First-principles data

Calculations on ReSnTe4 (P2/m) with PET-OMAD-S (machine-learned potential) (remark: doubtful: it relaxed to a cell whose proportions differ from the given one's by over 8%) yield a VRH shear modulus G of 17.65 GPa, an E_Hill of 46.21 GPa, a polycrystalline Poisson's ratio ν (Hill average) of 0.309, a vL (polycrystal) of 2.796 km s⁻¹, an aggregate shear-wave velocity VS of 1.470 km s⁻¹ and a Debye temperature from elastic constants of 161.9 K. With DFT-PBEsol, we obtain for Cd2SrF6 (P-3m1) a VRH shear modulus G of 29.61 GPa, an E_Hill of 80.35 GPa, an elastic stiffness constant C11 of 126.7 GPa, an elastic stiffness constant C12 of 73.10 GPa and an elastic stiffness constant C13 of 77.55 GPa.